DFT results

| Formula | Space group | Functional | net spin moment [Bohr magnetons per atom] |
|---|---|---|---|
| LiSi8 | R3m | r2SCAN | 0.0 |
| LiInP2Se6 | P-31c | r²SCAN+rVV10 | 0.0 |
| K4OBr2 | I4/mmm | r²SCAN+rVV10 | 0.0 |
| ordered Hf0.5Ti0.5Cl | R3m | r2SCAN | 0.0 |
| ZrPtSi | Pnma | r2SCAN | 0.0 |
| NaPd4InSi | P4/mmm | PBEsol | 0.0 |
| Cs2CdTe2 | Pbam | r²SCAN+rVV10 | 0.0 |
| K4Na4Ni3Ga4 | P-3m1 | r²SCAN+rVV10 | 0.0 |
| Bi4Re2O13 | P21 | r²SCAN+rVV10 | 0.0 |
| CaPdAlSi | Cmcm | PBEsol | 0.0 |
| Mg4In5 | I4/mmm | r2SCAN | 0.0 |
| TlFeSe2 | Fdd2 | r²SCAN+rVV10 | 0.0 |